First-principles data

Crystal & Symmetry & Case & Functional & Theoretical bandgap energy [eV] \\
\hline
NbTa₃HfC₅ & I4mm, no. 107 & +0.75% biaxial strain in the (100) plane & BLYP & 0.00 \\
Nb₂TiZrSi₄ & Pmm2, no. 25 & - & PBE & 0.00 \\